Formula & Space group & Method & Result \\
\hline
TaNbSbO7F & Amm2 & DFT-LDA & average volume per atom 11.9 Å^3/atom \\
PtIn₅ & #11 & PET-OMat-S (machine-learned potential) & enthalpy of formation -0.19 eV atom⁻¹ \\